formula & system & theory & remark & result \\
\hline
O vacancy with added N near the amorphous HfO2/amorphous In3GaZn2O8 interface & 0.1 Å into the amorphous HfO2 from interface 1 & DFT-r2SCAN & one site in one model; includes a wider rearrangement of the stack; the same calculation in HSE06 missed its lab check & (+5/+4) charge transition level above the VBM of amorphous In3GaZn2O8 0.69 eV; (+5/+1) charge transition level above the VBM of amorphous In3GaZn2O8 0.65 eV \\
interstitial-type O defect near the boundary of non-crystalline Al2O3 on non-crystalline In3GaZn2O8 & 1.4 Å into the amorphous Al2O3 from interface 2, bonded to 1 Al + 2 O at charge +2, bonded to 3 Al + 1 In at charge -2 & HISS & one site in one model; includes a wider rearrangement of the stack; the same calculation in HSE06 missed its lab check & (0/-2) charge transition level above the VBM of amorphous In3GaZn2O8 1.95 eV \\